- ZrTi2N (Cmmm): r2SCAN meta-GGA ΔE_f -1.1 eV/atom
- tetragonal MnCo5Ga2 (I4/mmm, No. 139): r2SCAN meta-GGA maximum magnetic moment on an individual atom 3.26 μ_B, saturation magnetization 1.31 T, magnitude of the spin polarization at the Fermi level 41 %, magnetic energy difference ΔE = E_other − E_FM (lowest-energy other order) 5 meV per magnetic atom
- Ti4MoTe4 (I4/m), (130) surface: r2SCAN meta-GGA surface energy 0.3 J/m2
- rhombohedral ZrB (zirconium monoboride) (R-3m, No. 166), (0001)-oriented surface: r2SCAN+rVV10 surface energy 2.0 J/m2
- calcium metagermanate perovskite (Pnma, No. 62): r2SCAN+U mass per unit volume 5.15 g/cm3; vs lab value: density = 5.17 g/cm³ (perovskite)
- Zr26SnO54 (R-3m): r2SCAN meta-GGA sulfurization energy using H2S 0.26 eV per H₂S
- triclinic Li9V5Si2O16 (P-1, No. 2): r2SCAN+U ΔE_f -2.6 eV/atom
- monoclinic Hg2ZnTe3 (Cc, No. 9): derived from HSE06, and from the study of doping limits (r2SCAN+rVV10, against HSE06's band edges) width of the Fermi-level window between the doping limits 1.34 eV